Calculated properties

- single K atom on freestanding monolayer 1H-MoS2 with a top-and-bottom S pair both substituted by O, at its final position after adsorption: r2SCAN+rVV10 Bader charge of K 0.92 e, shortest K-O distance 2.49 Å
- VN (vanadium nitride) (P-6m2, No. 187), vacancy-mediated K diffusion, occupying the V lattice site, associated with a missing V atom: r2SCAN meta-GGA (remark: a structure wasn't relaxed in its final electronic state) Bader charge of K (in the lowest state) 0.62 e, magnetic moment of K (in the lowest state) 0.1 μB, relaxation volume (in the lowest state) 10.3 Å³, shortest K-N distance (in the lowest state) 2.21 Å, shortest K-V distance (in the lowest state) 2.82 Å